DFT results

a shorted capacitor of polar (Pca21) ZrO2 (111) between Ru(0001) electrodes, 6 cation planes thick, hcp Ru strained to fit the film, abrupt single-domain model, polarization counted from cubic fluorite, with 1/2 O removed for each outermost cation at its top interface | PBEsol on r²SCAN+rVV10 geometries (remark: not checked against measurements) | difference in average electron barrier height of the two interfaces (polarization up minus down) -0.12 eV | energy of the up-polarized state relative to the down-polarized state -0.11 J m⁻²
wurtzite Al0.67Sc0.33N(0001) thin-film capacitor with its top and bottom Pt(111) electrodes shorted together, 8 cation planes thick, ordered alloy with zigzag chains of the rarer cation, fcc Pt strained to fit the film, abrupt single-domain model, with Ti in place of the metal of the electrode's first plane at its top interface | r²SCAN+rVV10 (remark: not checked against measurements; an electrode reconstructed) | difference in average electron barrier height of the two interfaces (polarization up minus down) -0.13 eV | energy of the up-polarized state relative to the down-polarized state 2.85 J m⁻² | first-order estimate of the voltage applied to the top electrode for equal stability of both polarities -1.31 V
shorted FeCAP made of (001)-oriented Pca21 Hf0.5Zr0.5O2 and Mo(110) electrodes, 8 cation planes thick, ordered alloy, bcc Mo strained to fit the film, abrupt single-domain model, polarization counted from cubic fluorite, with Zr in place of all the outermost cations at its top interface | PBEsol on r²SCAN+rVV10 geometries (remark: not checked against measurements) | difference in average electron barrier height of the two interfaces (polarization up minus down) 0.25 eV | energy of the up-polarized state relative to the down-polarized state -0.03 J m⁻²
shorted FeCAP made of (111)-oriented Pca21 HfO2 and Ru(0001) electrodes, 6 cation planes thick, hcp Ru strained to fit the film, abrupt single-domain model, polarization counted from cubic fluorite, with 1/2 H added for each outermost cation at its top interface | RPBE on r²SCAN+rVV10 geometries (remark: not checked against measurements) | difference in average electron barrier height of the two interfaces (polarization up minus down) -0.12 eV | energy of the up-polarized state relative to the down-polarized state -0.14 J m⁻²
shorted FeCAP made of (001)-oriented Pca21 HfO2 and Mo(110) electrodes, 8 cation planes thick, bcc Mo strained to fit the film, abrupt single-domain model, polarization counted from cubic fluorite, with 1/2 O removed and 1/2 N added for each outermost cation at its top interface | r²SCAN+rVV10 (remark: not checked against measurements) | difference in average electron barrier height of the two interfaces (polarization up minus down) -0.56 eV | energy of the up-polarized state relative to the down-polarized state 0.04 J m⁻² | first-order estimate of the voltage applied to the top electrode for equal stability of both polarities -0.04 V
a shorted capacitor of wurtzite Al0.67Sc0.33N (0001) between Mo(110) electrodes, 8 cation planes thick, ordered alloy with zigzag chains of the rarer cation, bcc Mo strained to fit the film, single domain, with Ti in place of the metal of the electrode's first plane at its top interface | TASK on r²SCAN+rVV10 geometries (remark: not checked against measurements; an interface reacted) | difference in average electron barrier height of the two interfaces (polarization up minus down) 0.01 eV